| formula | case | theory | remark | result |
|---|---|---|---|---|
| dimer-reconstructed Si(100)-(2×1) surface with each dimer atom capped by one F | etch step (*Si)2(*SiF)Si• + CF4(g) → (*Si)2(*SiF)SiF + CF3(g) (the dangling bond taking F from CF4), 1.18 nm² surface cell | rev-vdW-DF2//r2SCAN+rVV10 | not checked against measurements | adsorption energy of the reactant in the initial state, negative when bound -0.18 eV; overall reaction energy, separated reactants to separated products -0.15 eV; ΔE from separated reactants to adsorbed products, prior to desorption -0.34 eV; product desorption energy 0.18 eV |
| otherwise H-terminated Si(001)-(2×1) | reaction SnCl2(g) → SnCl2* (addition to dangling bonds; the Sn atom bridges the two sites) at the two atoms of one dimer (bare Ge and bare Ge), 2.36 nm² supercell | HSE06-D3(BJ)//r2SCAN+rVV10 | not checked against measurements; one of the step's bonds has already formed | pre-reaction adsorption energy (negative = energetically favorable) -1.45 eV |
| 4H-SiC(11-20) that is otherwise covered with H | reaction N2(g) → N2* (addition to dangling bonds; one N atom bonds to each site) at two top atoms that surface each other across a trough (bare Si and bare C), 1.07 nm² surface cell | RPBE//r2SCAN+rVV10 | not checked against measurements; one of the step's bonds has already formed | ΔE_ads before reaction (negative if bound) 0.05 eV |
| amorphous SiO2 surface bearing 4.1 OH groups per nm² | reaction O-H* + SiH3(NiPr2) → O-SiH3* + HNiPr2 (first ligand exchange), 1.45 nm² surface cell | r2SCAN+rVV10 | not checked against measurements; one patch of a glass that a learned potential made; the reference surface relaxed to a lower form | ΔE_ads before reaction (negative if bound) -1.10 eV; reaction energy ΔE, separated reactants → separated products -0.71 eV; ΔE_rxn from the separated reactants to the separated products, at the most favourable site found -0.82 eV; energy of the adsorbed products relative to the separated reactants, before desorption -1.21 eV; desorption energy of the gaseous product 0.51 eV |
| β-Si3N4(10-10) (NH2: 4.5 nm⁻², NH: 4.5 nm⁻²) | etch step (*N)3Si(NH2) + HF(g) → (*N)3SiF + NH3(g) (HF replacing NH2), 1.32 nm² surface cell | HSE06-D3(BJ)//r2SCAN+rVV10 with a CCSD(T) cluster correction | not checked against measurements | energy of adsorption before reaction (negative = favourable) -0.69 eV; overall reaction energy (isolated reactants to isolated products) -0.95 eV; reaction energy before product desorption (relative to isolated reactants) -1.36 eV; desorption energy of the gas-phase product 0.41 eV |
| SrTiO3(001) (tetragonal phase, SrO termination, no adsorbates) | etch step CH2F2(g) → CH2F (on 1 O and 1 Sr) + F (on 2 Sr) (CH2F2 breaking its C-F bond), 1.21 nm² surface cell | ωB97M-V//r2SCAN+rVV10 | not checked against measurements | adsorption energy of the reactant in the initial state, negative when bound -0.54 eV; reaction energy from the separated reactants to the product -2.33 eV |
| clean InP (110) | reaction CBr4(g) → CBr3* + Br* (dissociative adsorption; CBr3 goes to the P atom and Br to the In atom) at two top atoms that surface each other across a trough (bare In and bare P), 1.47 nm² surface cell | rev-vdW-DF2//r2SCAN+rVV10 | not checked against measurements | ΔE_ads before reaction (negative if bound) -0.66 eV; reaction energy at the most stable site found, from separated reactants to product -1.85 eV |
| Ge(110) with a single hydrogen atom chemisorbed on each first-layer germanium atom | etch step (*Ge)(*GeH)2GeH + MeOH(g) → (*Ge)(*GeH)2Ge(OCH3) + H2(g) (MeOH replacing H), 1.36 nm² surface cell | HSE06-D3(BJ)//r2SCAN+rVV10 with a CCSD(T) cluster correction | not checked against measurements | energy of adsorption before reaction (negative = favourable) -0.21 eV; overall reaction energy (isolated reactants to isolated products) -0.10 eV; reaction energy before product desorption (relative to isolated reactants) -0.15 eV; desorption energy of the gas-phase product 0.06 eV |